DFT results

crystal	space group	case	method	remark	result
Br2 Cl4 Cs2 Hf1	C2/m, no. 12	-	optB88-vdW	-	ΔH_f -2.27 eV/atom
As4 Mg2 Si1 Sn1	I-4, no. 82	-	DFT-HSE06	-	calculated minimum direct band gap 1.840 eV; direction-averaged hole mass m_h (harmonic mean) 0.290 m0; G_H 28.54 GPa; Hill Young's modulus E_H 73.75 GPa; C11 88.77 GPa; C12 43.70 GPa
BiSbIn2O6	Pmn21	-1% uniaxial strain along [001]	WC	-	calculated band-gap energy 2.00 eV
Hf1 Ru1 Zn1 Zr1	I4/mmm, no. 139	lattice fixed to that of HfNbRuZn	HISS	-	calculated band-gap energy 0.00 eV
Ca1 Mg2 Rh6 Sr3	R3m, no. 160	-	rev-vdW-DF2	-	calculated band-gap energy 0.00 eV
CsHS (cesium hydrogen sulfide)	P21/m, no. 11	-	DFT-PBEsol	-	cell volume per atom 29.5 Å3/atom
Ti2V2Au	I4/mmm	-	LAK	-	density of states N(E) averaged over approximately E_F ± 0.2 eV 1.047 states/eV per atom
Br2 Cl1 Y1	C2/m, no. 12	-	mBEEF	doubtful: it includes the strain energy of another functional's geometry	ΔH_f -2.38 eV/atom